DFT results

We ran HISS on VRuCu2 [P4/mmm] and found that its density of electronic states g(E) within roughly 0.2 eV on either side of the Fermi level is 0.484 states/eV per atom, its mean magnitude of the group velocity on the Fermi surface is 4.754 10⁵ m/s, its arithmetic mean of the Voigt and Reuss shear moduli is 67.72 GPa, its Hill-averaged Young's modulus is 183.4 GPa, its elastic stiffness constant C11 is 281.5 GPa and its elastic stiffness constant C12 is 257.5 GPa.
We ran rev-vdW-DF2 on NbW2Mo5 [I4/mmm] and found that its density of electronic states g(E) within roughly 0.2 eV on either side of the Fermi level is 0.532 states/eV per atom.